First-principles data

## tetragonal Ag2ScGaSe4 (space group I-4)
r2SCAN+rVV10 shifted to the HSE06 gap results
refractive index for 589 nm light polarised normal to the c axis: 2.83
index of refraction along c at a wavelength of 589 nm: 2.85

## Na7PaS6 (space group R3)
r2SCAN shifted to the HSE06 gap results
refractive index for 589 nm light polarised normal to the c axis: 2.07
index of refraction along c at a wavelength of 589 nm: 2.05

## orthorhombic CaSn2S4 (space group Pnma)
r2SCAN+rVV10 shifted to the HSE06 gap results
refractive index for 589 nm light polarised parallel to the a-axis: 2.86
index of refraction along b at a wavelength of 589 nm: 2.83
index of refraction along c at a wavelength of 589 nm: 2.96

## monoclinic Bi4HgS7 (space group Cm)
r2SCAN+rVV10 shifted to the HSE06 gap results
refractive index n for 589 nm light polarised normal to (001): 3.85
refractive index for 589 nm light polarised parallel to the a-axis: 4.24
index of refraction along b at a wavelength of 589 nm: 4.47

## orthorhombic Ca2GeS4 (space group Pnma)
r2SCAN+rVV10 shifted to the HSE06 gap results
refractive index for 589 nm light polarised parallel to the a-axis: 2.17
index of refraction along b at a wavelength of 589 nm: 2.16
index of refraction along c at a wavelength of 589 nm: 2.22

## rhombohedral K2ThW3O12 (space group R-3m)
r2SCAN shifted to the HSE06 gap results
refractive index for 589 nm light polarised normal to the c axis: 2.14
index of refraction along c at a wavelength of 589 nm: 2.18

## trigonal zirconium tungstate (ZrW2O8) (space group P-3m1)
r2SCAN+rVV10 shifted to the HSE06 gap results
refractive index for 589 nm light polarised normal to the c axis: 2.01
index of refraction along c at a wavelength of 589 nm: 2.04

## monoclinic CdBe2F6 (space group C2/c)
r2SCAN shifted to the HSE06 gap results
refractive index at 589 nm nearly normal to the ab plane: 1.39
index of refraction along b at a wavelength of 589 nm: 1.39
n(589 nm) at 5° from the a axis: 1.40

## triclinic Sb2Se (space group P1)
r2SCAN+rVV10 shifted to the HSE06 gap results
589 nm refractive index along an indicatrix axis inclined at 43° to b: 3.07
n(589 nm) at 21° from the a axis: 4.51
refractive index at 589 nm at 14° to the c axis: 5.15

## monoclinic HgZn2Te3 (space group Cc)
r2SCAN+rVV10 shifted to the HSE06 gap results
refractive index at 589 nm at 32° to the c axis: 3.33
index of refraction along b at a wavelength of 589 nm: 3.35
n(589 nm) at 51° from the a axis: 3.40

## monoclinic RbAgCoCl6 (space group C2)
r2SCAN+U+rVV10 shifted to the HSE06 gap results
refractive index at 589 nm at 23° to the c axis: 2.24
n(589 nm) at 23° from the a axis: 2.97
index of refraction along b at a wavelength of 589 nm: 3.35

## tetragonal MnScWO6 (space group P42nm)
r2SCAN+U shifted to the HSE06 gap results
refractive index for 589 nm light polarised normal to the c axis: 2.29
index of refraction along c at a wavelength of 589 nm: 2.48

## rhombohedral Li2Ba2TeO6 (space group R-3m)
r2SCAN shifted to the HSE06 gap results
refractive index for 589 nm light polarised normal to the c axis: 1.85
index of refraction along c at a wavelength of 589 nm: 1.90

## KVPO4·H2O (space group Pmn21)
r2SCAN+U shifted to the HSE06 gap results
refractive index for 589 nm light polarised parallel to the a-axis: 1.65
index of refraction along b at a wavelength of 589 nm: 1.64
index of refraction along c at a wavelength of 589 nm: 1.67

## monoclinic Ag2Zn3F8 (space group C2/m)
r2SCAN shifted to the HSE06 gap results
refractive index at 589 nm at 25° to the c axis: 1.57
n(589 nm) at 23° from the a axis: 1.58
index of refraction along b at a wavelength of 589 nm: 1.60

## monoclinic TlIn2Br3 (space group P21/m)
r2SCAN+rVV10 shifted to the HSE06 gap results
refractive index at 589 nm at 17° to the c axis: 2.73
n(589 nm) at 10° from the a axis: 2.89
index of refraction along b at a wavelength of 589 nm: 3.04

## tetragonal K2TaVO6 (space group P4mm)
r2SCAN shifted to the HSE06 gap results
refractive index for 589 nm light polarised normal to the c axis: 2.53
index of refraction along c at a wavelength of 589 nm: 2.18

## C14H18Cl2N2PdS2 (space group P21/c)
r2SCAN+rVV10 shifted to the HSE06 gap results
index of refraction along c at a wavelength of 589 nm: 1.73
index of refraction along b at a wavelength of 589 nm: 2.14
RI (589 nm, ⊥ bc plane): 2.32

## triclinic C13H15Cl2NO3Ru (space group P-1)
r2SCAN+rVV10 shifted to the HSE06 gap results
589 nm refractive index along an indicatrix axis inclined at 36° to b: 1.76
n(589 nm) at 34° from the a axis: 1.86
refractive index at 589 nm at 37° to the c axis: 1.93

## orthorhombic YBO2Te (space group Cmc21)
r2SCAN shifted to the HSE06 gap results
refractive index for 589 nm light polarised parallel to the a-axis: 2.66
index of refraction along b at a wavelength of 589 nm: 2.11
index of refraction along c at a wavelength of 589 nm: 2.19

## monoclinic LiPm2IrO6 (space group P21/c)
r2SCAN shifted to the HSE06 gap results
refractive index at 589 nm at 55° to the c axis: 2.10
n(589 nm) at 22° from the a axis: 2.06
index of refraction along b at a wavelength of 589 nm: 2.92

## hexagonal chromium dinitride (CrN2) (space group P-6m2)
r2SCAN shifted to the HSE06 gap results
refractive index for 589 nm light polarised normal to the c axis: 4.98
index of refraction along c at a wavelength of 589 nm: 5.76

## monoclinic NiB12H12 (space group C2/c)
r2SCAN+rVV10 shifted to the HSE06 gap results
refractive index n for 589 nm light polarised normal to (001): 1.79
index of refraction along b at a wavelength of 589 nm: 1.79
refractive index for 589 nm light polarised parallel to the a-axis: 1.97

## triclinic CuAuF4 (space group P-1)
r2SCAN shifted to the HSE06 gap results
n(589 nm) at 16° from the a axis: 1.81
589 nm refractive index along an indicatrix axis inclined at 18° to b: 2.03
refractive index at 589 nm nearly normal to the ab plane: 2.26